When the reaction O-H* + MoO2Cl2 → O-MoO2Cl* + HCl (first ligand exchange) on hydroxylated monoclinic ZrO2(-111), with 4.5 bridging OH per nm² (1.33 nm² cell) is calculated with RPBE//r2SCAN+rVV10 (remark: r2SCAN+rVV10 missed its lab check on barriers), the Ea (relative to the adsorbed state) is 0.14 eV, the TS energy vs. separated reactants is -0.37 eV, the activation energy of the reverse reaction starting from the adsorbed products is 0.41 eV and the overall reaction barrier, maximum energy rise from any state to a subsequent state, including product desorption is 0.14 eV.